HISS run on Pb3SnTi2O9 [#99] finished: theoretical electronic band gap = 3.18 eV
r2SCAN run on Ti2NbWN2 [#99] finished: theoretical electronic band gap = 0.00 eV
LDA run on aluminium chloride (AlCl3) [#148], at 3 GPa (remark: without LO-TO splitting) finished: highest phonon wavenumber at q = 0 (without LO–TO splitting) = 468 cm^-1
PBEsol run on InAlS3 [#161], -1.5% uniaxial strain along [0001] finished: E_strain = 1.542 meV/atom, stress along the uniaxial loading direction (positive for tension) = -1.701 GPa
PBEsol run on KLiSe [Pnma] finished: B0 = 24 GPa
PET-OMat-S (machine-learned potential) run on ordered HfIn0.5Ga0.5 [#123] finished: average volume per atom = 20.0 A^3/atom
PBEsol run on Zn2GaAl3O8 [#166] finished: B0 = 198 GPa
r2SCAN run on Mg3CdSSeTe2 [Cm], at 4 GPa finished: average volume per atom = 27.2 A^3/atom
PBEsol run on CsRb2MnO4 [#82], on the lattice of CsRb2ReO4 finished: min. optical phonon freq. at Γ (imag. as negative) = -106.6 cm^-1
PBEsol run on Si5GeS12 [#5] (remark: doubtful) finished: hole conductivity effective mass (directional harmonic mean) = 2.033 mₑ
MACE-MPA-0 (machine-learned potential) run on K2BeO2 [#139] (remark: without LO-TO splitting) finished: highest phonon wavenumber at q = 0 (without LO–TO splitting) = 1424 cm^-1
PET-OMat-S (machine-learned potential) run on VPtGa2 [P4/mmm] finished: G_VRH = 39.41 GPa, Hill-averaged Young's modulus = 108.6 GPa, C11 = 256.8 GPa, C12 = 58.91 GPa, C13 = 124.9 GPa, C33 = 197.0 GPa
HSE06 run on Ca2Cu2NAs [#187] finished: heat of formation = -0.40 eV atom⁻¹
PBEsol run on Pb8Si7C [#160] finished: N(E) within ~0.4 eV of EF = 0.234 states/eV per atom, G_VRH = 20.30 GPa, Hill-averaged Young's modulus = 53.50 GPa, C11 = 78.31 GPa, C12 = 31.34 GPa, C13 = 33.10 GPa
LDA run on MgZn3Te4 [P-43m], +3% biaxial strain in the (110) plane finished: average volume per atom = 30.3 A^3/atom
HSE06 run on YSc2In3Te6 [#12] (remark: doubtful: so small a gap may close between the k-points) finished: theoretical electronic band gap = 0.07 eV
PBEsol run on La4Al2O [#139] finished: N(E) within ~0.2 eV of EF = 0.960 states/eV per atom, G_VRH = 13.33 GPa, Hill-averaged Young's modulus = 37.07 GPa, C11 = 113.0 GPa, C12 = 33.87 GPa, C13 = 38.46 GPa
rVV10 run on CdI2-type hafnium ditelluride finished: N(E) within ~0.4 eV of EF = 0.291 states/eV per atom
rVV10 run on Cd2Al2Se5 [#164] finished: B0 = 40 GPa
rVV10 run on VSn3Se8 [P2/m] finished: N(E) within ~0.4 eV of EF = 0.491 states/eV per atom, near-EF spin polarization = 35.61 %, G_VRH = 15.28 GPa, Hill-averaged Young's modulus = 40.47 GPa, highest spin magnetic moment among all atomic sites = 1.060 μB, isotropic Poisson ratio (VRH) = 0.324
r2SCAN run on Co5Pd [#164], at 5 GPa finished: unit-cell edge length a = 2.532 Å, c = 12.28 Å, density = 9.770 g cm⁻³, average nearest-neighbor distance = 2.458 Å, shortest Co nearest-neighbour distance = 2.436 Å, distance from Co to its farthest first-shell neighbor = 2.637 Å
HSE06 run on In4As3N [#221] finished: average volume per atom = 20.6 A^3/atom
PET-OMat-S+D3(BJ) (machine-learned potential) run on ferroelectric lithium tantalate [#161] finished: Tr(κL)/3 at room temperature = 7.376 W/(m K), κL (⊥ c, 300 K) = 6.538 W/(m K), c-axis lattice thermal conductivity at room temperature = 9.053 W/(m K), directionally averaged lattice thermal conductivity at room temperature without isotope scattering = 7.392 W/(m K); vs measured: thermal conductivity = 4.4 W/(m K) (trigonal), thermal conductivity = 4.2 W/(m K) (single crystal)
PBEsol+U run on Zn2SnS4 [I-42m] finished: CBM effective mass = 0.24 mₑ